Simulation summary

1. amorphous SiO2 with 4.1 OH per nm², carrying the product of O-H* + Mo(cht)(CO)3 → O-Mo(CO)3(cht·H)*, reaction Mo(CO)3(cht·H)* + H2 → MoH(CO)3* + cht·H2, 1.45 nm² slab cell, gas phase at 10 Pa: transition-state theory on HSE06-D3(BJ)//r²SCAN+rVV10 (remark: not checked against measurements; one patch of a glass that a learned potential made; the slab has a lower form) log10 of the net rate per site in s⁻¹, ignoring competing reactions (150 °C) -9.9, log10 of the net rate per site in s⁻¹, ignoring competing reactions (250 °C) -7.6, log10 of the net rate per site in s⁻¹, ignoring competing reactions (350 °C) -6.0, log10 of the net rate per site in s⁻¹, ignoring competing reactions (450 °C) -4.9